According to r2SCAN, Cl5 F1 Na2 Sn1 (space group No. 8) (remark: doubtful) has an orientationally averaged effective hole mass (harmonic average) of 4.410 m₀. At the HSE06 level, Hf1 Rh1 (space group No. 51) shows a density of states within about 0.2 eV of the Fermi energy of 0.489 states/eV per atom and a Fermi velocity averaged over the Fermi surface of 5.693 10⁵ m/s. According to TASK, Bi1 I2 La1 O2 (space group No. 99) has a calculated smallest direct gap of 2.988 eV. According to PBEsol, C1 In1 Zr2 (space group No. 166) has an elastic stiffness c13 of 65.05 GPa, an elastic stiffness c33 of 226.6 GPa, an elastic stiffness c44 of 70.21 GPa, an orientationally averaged unscreened plasma frequency of 3.863 eV, a free-carrier plasma energy in the ab plane of 4.415 eV and a c-axis Drude plasma frequency of 2.405 eV. According to BLYP, H5 In1 K2 (space group No. 123) has an electron effective mass m* of 0.42 m₀. At the r2SCAN+D3(BJ) level, Al1 La1 Li2 O4 (space group No. 121) shows an electron effective mass m* of 1.01 m₀. At the PET-MAD-S 1.6 (machine-learned potential) level, Zn2GaAl3O8 (space group R-3m) (+1.2% biaxial strain in the (0001) plane) shows an atomic volume of 9.8 Å3/atom. According to PBEsol, Mo2H (space group I41/amd) (remark: doubtful) has an electron-phonon resistivity at 300 K of 86.5 μΩ·cm. At the mBEEF level, SrSiN2 (space group I-42d) shows an electron effective mass m* of 1.10 m₀. At the LDA level, Bi1 Br6 Cs1 Mg1 (space group No. 149) shows an orientationally averaged effective hole mass (harmonic average) of 2.504 m₀. According to HSE06, Al1 Ni3 (space group No. 225) has a softest optical mode frequency at q = 0 (negative if unstable) of 195.7 cm⁻¹. According to LDA, ordered BaGa0.5Al0.5 (space group No. 160) has an elastic stiffness c44 of 1.70 GPa and a Poisson's ratio (Hill) of 0.344. At the PET-OMat-S (machine-learned potential) level, Cd1 Cu2 Ge1 S3 Se1 (space group No. 8) shows a Θ_D (elastic) of 277.9 K. At the r2SCAN level, Pd3 Zn1 (space group No. 187) (in the unit cell of Cu3Zn) shows an electron-phonon resistivity at 300 K of 2.9 μΩ·cm. At the r2SCAN level, Hf1 Si6 Ta1 Zr1 (space group No. 3) shows an electron-phonon mass enhancement parameter λ of 0.298 and an electron mean free path (EMFP) at 300 K of 13.35 nm. At the AM05 level, ordered KSe0.75S0.25 (space group No. 156) shows an electron effective mass m* of 0.50 m₀.